We ran r2SCAN+D3(BJ)-ATM+SOC on the Mg6In2N (111) surface (Fm-3m) (10.2 Å film) and found that its density of states within about 0.2 eV of the Fermi level is 0.479 states/eV per atom.

We ran SevenNet-l3i5+D3(BJ) (machine-learned potential) on As substituting for S in SiSSe (P-1) (1 in 12) and found that its substitution energy is 1.82 eV.

We ran HSE06 on wolframite-type MgWO4 (P2/c) and found that its computed widest gap near the Fermi level is 4.774 eV and its computed gap between filled and empty levels is 4.774 eV. When MgWO4 (P2/c) is measured, the band gap is 4.06 eV (wolframite, direct, optical absorption).

We ran HSE06 on the Fe8Pt (100) surface (I4/mmm) (17.1 Å film) and found that its computed band gap is 0.00 eV.

When the MgTaRh2 (110) surface (P4/mmm) (6.4 Å film) is calculated with PBEsol+SOC, the work function is 4.52 eV.

We ran LDA on the HfCo2B2 (100) surface (I4/mmm) (3.4 Å film) and found that its work function is 4.51 eV.

When LaPdAuAg (R3m) is calculated with r2SCAN+SOC (remark: doubtful: it includes the strain energy of another functional's geometry), the formation energy is -0.62 eV per atom.

When a neutral In vacancy (site 6 of 7) in In7GaTe2Se6 (P3m1) (48-atom cell) is calculated with LDA (remark: doubtful), the net spin moment of the cell is 0.060 μB and the largest spin moment on one atom is 0.006 μB.

We ran r²SCAN on MoRhP (Pnma) and found that its density of states within about 0.4 eV of the Fermi level is 0.426 states/eV per atom.

When a neutral Ga monovacancy (5-fold site) in LaRhGa6 (P4/mmm) (32-atom cell, from the pure elements) is calculated with PBEsol, the formation energy is 1.06 eV.

When Pt replacing Ir in MoIrO6 (P4/mnc) (1 in 4) is calculated with HSE06 (remark: doubtful: the cell isn't fully relaxed), the density of states within about 0.4 eV of the Fermi level is 0.238 states/eV per atom.

We ran GAM on the Rb5H3Cl2 (100) surface (C2/m) (12.5 Å film) and found that its electron affinity is 1.27 eV.

When Zr replacing K in rhombohedral KNbO3 (1 in 7) is calculated with PET-OMat-S (machine-learned potential), the substitution energy is -0.40 eV.

We ran optB88-vdW on Sr2Ca2La4In7Sn (Cm) (close pair) and found that its density of states within about 0.4 eV of the Fermi level is 0.703 states/eV per atom.

When WCrFe (Imma) is calculated with HISS (remark: doubtful: the cells may differ in a second way, such as a distortion that only some of them made, so their differences needn't come from the stated change), the density of states within about 0.4 eV of the Fermi level is 0.559 states/eV per atom.

We ran r²SCAN on the CuO2Br (11-20) surface (R-3m) (6.3 Å film) (remark: doubtful) and found that its work function is 5.98 eV.

We ran PBEsol+SOC on the (100) surface of FeRh2Ge (I4/mmm) (4.0 Å film) and found that its surface energy is 2.06 J/m².

When a neutral Zn-on-Y antisite in Mg3Y3AgZn2 (P31m) (27-atom cell, from the pure elements) is calculated with PBEsol, the formation energy is 1.43 eV.

When Fe replacing Cu in PtAgCuAl3 (Pmm2) (1 in 4) is calculated with PBEsol, the density of states within about 0.4 eV of the Fermi level is 0.455 states/eV per atom, the spin polarisation near the Fermi level is -8.50 %, the net spin moment of the cell is 0.551 μB and the largest spin moment on one atom is 0.733 μB.

When V6Hg2N (P4/mmm) is calculated with SevenNet-0 (machine-learned potential), the volume is 14.0 Å³ per atom.

When Ti2Sn3Se10 (C2/m) is calculated with LDA (VWN), the density of states within about 0.4 eV of the Fermi level is 0.441 states/eV per atom.

When the (10-10) surface of SrSiV2O8 (P-3) (4.6 Å film) is calculated with HISS, the ionization potential is 9.04 eV.

When CdSnP2 chalcopyrite is calculated with LC-ωPBE, the computed widest gap near the Fermi level is 6.030 eV and the computed gap between filled and empty levels is 6.030 eV. Measurements on it find a band gap of 1.17 eV (chalcopyrite, direct, lowest interband transition A).

When Pb replacing Sn in K2NbSnO6 (Fm-3m) (1 in 4) is calculated with LDA (remark: doubtful: it includes the strain energy of another functional's geometry), the substitution energy is 3.02 eV.